Computed values

PBEsol predicts that the band of the antisymmetric Si-Cl stretch of Cl bonded to Si (one mode per cell) at the reacting site after the step SiHCl3(g) → SiHCl2* + Cl* (at two neighbouring top atoms (bare Si and bare Si)) on otherwise H-saturated Si(111) surface (A_cell = 1.2 nm²) (remark: the product may have lower forms) has an average interatomic distance in the bonds that stretch of 2.056 angstrom.
HSE06 ΔSCF on r2SCAN+rVV10 geometries predicts that a Zr atom (in C3H9NOZr; bonded to N and O, and to 3 O of the surface) of the adsorbed product of the step (O)2Zr(NEtMe)2* + H2O → (O)2Zr(NEtMe)(OH)* + HNEtMe (earlier: Zr(NEtMe)4 binds at O-H and loses NEtMe as HNEtMe, then the grafted group loses NEtMe as HNEtMe to another O-H) on hydroxylated monoclinic ZrO2(-111), with 4.5 bridging OH per nm² (coverage 0.75 per nm²) (remark: its lab check passed, but had no case like this; its calibration, in a metal, may not carry over; the product may have lower forms; less sure for a transition metal in a compound) has an E_B(Zr 3d5/2) (adsorbate-free surface E_vac = 0, calibrated to one experimental line) of 185.39 eV.